Calculated properties

According to PET-OMAD-S (machine-learned potential), KSn2AsBr2 (P-6m2) has a polycrystalline shear modulus in the Voigt-Reuss-Hill approximation of 10.68 GPa, a Hill Young's modulus E$_H$ of 28.73 GPa, a C11 of 36.62 GPa, a C12 of 24.18 GPa, a C13 of 25.35 GPa and a C33 of 63.00 GPa.